DFT results

1. (100) Zr2Si3Ge surface in C2, 6.7 Å film: PBE workfunction 3.97 eV
2. h-MgO in P63/mmc, neutral Mg vacancy, 32-atom cell, O-rich: SevenNet-0 (machine-learned potential) E_form 2.42 eV